First-principles data

At the HSE06 level, the (010) ordered GaP<sub>0.75</sub>Sb<sub>0.25</sub> surface (space group Cm, No. 8) (4.0 Å thick) shows an ionisation energy of 5.8 eV.
According to AM05, a neutral Cu interstitial in BaNb<sub>2</sub>O<sub>6</sub> (space group C2/m, No. 12) (27-atom supercell, referenced to the pure elements) (remark: doubtful: it includes the strain energy of another functional's geometry) has an energy of formation of 2.7 eV.